Simulation summary

Compound; Symmetry; System; Functional; Remark; Result
rhombohedral NaScSSe; R3m; -; SevenNet-0 (machine-learned potential); -; bulk modulus 47 GPa
trigonal Co2Ga2Ge; P-3m1; -; r2SCAN; -; volume 13.3 Å³ per atom
IFCl2; P-1; -; PET-MAD-S 1.6+D3(BJ) (machine-learned potential); without LO-TO splitting; highest zone-center phonon 520 cm⁻¹
tetragonal Ba2CdO3; I4/mmm; in the Sr2CdO3 lattice; SevenNet-l3i5 (machine-learned potential); -; bulk modulus 133 GPa
rhombohedral In2GaAlP4; R3m; under biaxial strain of +1.6% in the (0001) plane, other dimensions fixed; LAK; -; calculated smallest direct gap 1.544 eV
orthorhombic BaCaTi2O6; Pmm2; under biaxial strain of +2.4% in the (100) plane, other dimensions fixed; r2SCAN; -; "energy relative to the unstrained cell 10.40 meV/atom; mean in-plane stress, positive in tension 5.165 GPa"
Lu2InGa; P4/mmm; -; PBEsol; -; formation energy -0.50 eV per atom
InGaMgO4; R3m; -; HSE06; -; volume 11.6 Å³ per atom